Calculated properties

cleavage of AlHCl* into AlH* and Cl* on the Al/Cu-terminated (101) surface of θ-phase CuAl2 / rev-vdW-DF2 / breaking Al-Cl bond distance at the TS: 2.79 Å / imaginary frequency of the transition state (magnitude, rigid slab): 60 cm⁻¹ / net QTAIM charge on the adsorbate in the transition state: -0.26 e / ZPE correction to E_a,fwd: -0.02 eV
the reaction AlCl4* → AlCl3* + Cl* on Al/Cu-terminated η2-CuAl(001) (axes b < c < a) / rev-vdW-DF2 / breaking Al-Cl bond distance at the TS: 3.00 Å / imaginary frequency of the transition state (magnitude, rigid slab): 41 cm⁻¹ / net QTAIM charge on the adsorbate in the transition state: -1.24 e / ZPE correction to E_a,fwd: -0.01 eV